Relaxed structures from a DFT study of atomic P adsorbed on Al-terminated NiAl(100)

They can include metastable forms and reference structures, such as a clean host or a free molecule. Learned potentials proposed many of the starting structures, and made any amorphous part.

A slab (Al48Ni36P), relaxed in rev-vdW-DF2 with the first 48 atoms held:
85
Lattice="10.3862 0 0 -3.9947 9.5872 0 0 0 22.5" pbc="T T F"
Al 1.997 0.4 6
Al 5.992 1.198 6
Al -0.399 1.997 6
Al 3.595 2.796 6
Al 7.59 3.595 6
Al 1.198 4.394 6
Al 5.193 5.193 6
Al -1.198 5.992 6
Al 2.796 6.791 6
Al 6.791 7.59 6
Al 0.399 8.389 6
Al 4.394 9.188 6
Ni 0 0 7.44
Ni 3.995 0.799 7.44
Ni 7.989 1.598 7.44
Ni 1.598 2.397 7.44
Ni 5.593 3.196 7.44
Ni -0.799 3.995 7.44
Ni 3.196 4.794 7.44
Ni 7.19 5.593 7.44
Ni 0.799 6.392 7.44
Ni 4.794 7.19 7.44
Ni -1.598 7.989 7.44
Ni 2.397 8.788 7.44
Al 1.997 0.4 8.881
Al 5.992 1.198 8.881
Al -0.399 1.997 8.881
Al 3.595 2.796 8.881
Al 7.59 3.595 8.881
Al 1.198 4.394 8.881
Al 5.193 5.193 8.881
Al -1.198 5.992 8.881
Al 2.796 6.791 8.881
Al 6.791 7.59 8.881
Al 0.399 8.389 8.881
Al 4.394 9.188 8.881
Ni 0 0 10.321
Ni 3.995 0.799 10.321
Ni 7.989 1.598 10.321
Ni 1.598 2.397 10.321
Ni 5.593 3.196 10.321
Ni -0.799 3.995 10.321
Ni 3.196 4.794 10.321
Ni 7.19 5.593 10.321
Ni 0.799 6.392 10.321
Ni 4.794 7.19 10.321
Ni -1.598 7.989 10.321
Ni 2.397 8.788 10.321
Al 1.986 0.395 11.764
Al 6.003 1.203 11.764
Al -0.394 1.988 11.789
Al 3.595 2.809 11.764
Al 7.599 3.579 11.766
Al 1.209 4.393 11.789
Al 5.175 5.195 11.766
Al -1.18 5.99 11.766
Al 2.786 6.793 11.789
Al 6.782 7.606 11.766
Al 0.4 8.377 11.764
Al 4.389 9.197 11.789
Ni 7.19 5.593 13.148
Ni 3.994 0.798 13.184
Ni 5.602 3.21 13.207
Ni -0.808 4.001 13.233
Ni 4.803 7.184 13.233
Ni -1.607 7.976 13.207
Ni 10.367 0.012 13.336
Ni 8.009 1.586 13.337
Ni 1.645 2.365 13.251
Ni 3.178 4.808 13.336
Ni 0.818 6.378 13.336
Ni 2.349 8.82 13.251
Al 2.035 0.366 14.623
Al 5.953 1.232 14.622
Al -0.362 2.034 14.648
Al 3.64 2.774 14.622
Al 7.583 3.601 14.617
Al 1.179 4.346 14.647
Al 5.202 5.189 14.62
Al -1.206 5.997 14.615
Al 2.816 6.84 14.647
Al 6.797 7.584 14.618
Al 0.354 8.411 14.623
Al 4.357 9.15 14.647
P 7.194 5.593 16.047
